Simulation summary

Pd2Si/CdTe(110) stack by r2SCAN with HSE06 band edges (remark: this method failed a lab check: a barrier's change between two contacts on one III–V crystal; this method failed a lab check: a barrier's change between two nitrides or other such compounds on Si or Ge) → Schottky barrier height for electrons 0.285 eV, Schottky barrier height for holes 0.958 eV
GaSe(0001) (P6_3/mmc) on ZnO(0001)A by r2SCAN+rVV10 with HSE06 band edges → valence band discontinuity ΔEv (positive if higher in GaSe) 2.04 eV, conduction band discontinuity ΔEc (positive if higher in GaSe) 1.32 eV
Fm-3m Mg2Sn(111) on I4/mmm Ba2ZnN2(101), fit 2 by r2SCAN+rVV10 → ideal work of separation 1.39 J m⁻², minimum atom–atom distance between film and substrate 2.03 Å, interfacial dipole 2.43 eV
Re(0001) on Si-ended La2SiO5(010) (X1 oxyorthosilicate structure) by r2SCAN+rVV10 → film–substrate separation 2.10 Å
V(100)/SrO(100) by r2SCAN+rVV10 → minimum atom–atom distance between film and substrate 1.96 Å, interfacial dipole 3.77 eV
ZnSe1−xTex (x = 0.3125)/InxGa1−xP (x = 0.625) grown on In0.625Ga0.375P(110) by HSE06 + SOC (remark: this method failed a lab check: barrier for electrons) → conduction band discontinuity ΔEc (positive if higher in In0.625Ga0.375P) -0.192 eV
HfH2(101)/perovskite CaSnO3(010) by r2SCAN+rVV10 (remark: this method failed a lab check: work of separation) → ideal work of separation 2.76 J m⁻²
PrPt2(111)/Cu(111), coincidence cell 3 by r2SCAN+rVV10 → ideal work of separation 2.85 J m⁻², minimum atom–atom distance between film and substrate 2.43 Å, work function of PrPt2 minus that of Cu -0.933 eV
Pm-3n W(100) on R-3m B(01-12) by r2SCAN+rVV10 → minimum atom–atom distance between film and substrate 2.29 Å, interfacial dipole 0.807 eV
Immm CsS(011) on P-3m1 ZrS2(0001) by r2SCAN+rVV10 → ideal work of separation 0.333 J m⁻², minimum atom–atom distance between film and substrate 3.46 Å, interfacial dipole -2.49 eV
Zr5Al3C(10-10)/SrTiO3(100) by r2SCAN+rVV10 → minimum atom–atom distance between film and substrate 1.88 Å, interfacial dipole 0.642 eV
Cu(111)/SrS(100) stack by r2SCAN+rVV10 with HSE06 band edges (remark: this method failed a lab check: a barrier's change between two metals on one substrate) → Schottky barrier height for electrons 0.925 eV, Schottky barrier height for holes 2.49 eV